LDA run on LiOsO3 (R-3c, #167), under biaxial strain of -1.5% in the (0001) plane finished: DOS near EF (about ±0.2 eV) = 0.544 states/eV per atom
r2SCAN run on orthorhombic Cu2GeSe3, under biaxial strain of -1.5% in the (001) plane finished: DOS near EF (about ±0.2 eV) = 0.115 states/eV per atom, E_strained − E_unstrained = 2.564 meV per atom, ⟨σ∥⟩ (tension positive) = -1.217 GPa
r²SCAN+rVV10 run on NbTi3C4 (Pmmm), -1.2% biaxial strain in the (001) plane (remark: doubtful: the k-mesh, or the interpolation on it, may be too coarse) finished: DOS near EF (about ±0.2 eV) = 0.217 states/eV per atom
LDA run on GaN (P-6m2), at 10 GPa finished: DOS near EF (about ±0.2 eV) = 0.253 states/eV per atom, Fermi-surface average of vF = 4.957 10⁵ m/s, enthalpy difference with respect to the P63/mmc structure = 632.8 meV per atom
r²SCAN+rVV10 run on fcc Ag finished: DOS near EF (about ±0.2 eV) = 0.255 states/eV per atom, Fermi-surface average of vF = 14.78 10⁵ m/s
PBEsol run on V2GeO (Cmmm, #65), at 8 GPa finished: DOS near EF (about ±0.2 eV) = 0.626 states/eV per atom
PBE run on IrCoAgAl (F-43m, #216) finished: DOS near EF (about ±0.2 eV) = 1.095 states/eV per atom, Fermi-surface average of vF = 2.638 10⁵ m/s, degree of spin polarisation around EF = -70.33 %, largest local spin magnetic moment μ_spin = 1.220 Bohr magnetons, free-carrier plasma energy averaged over all directions = 4.837 eV, direction-averaged ρλ = 9.143 10⁻¹⁶ Ω m²
revPBE run on hcp Nb (P63/mmc) finished: DOS near EF (about ±0.2 eV) = 1.421 states/eV per atom, Fermi-surface average of vF = 4.774 10⁵ m/s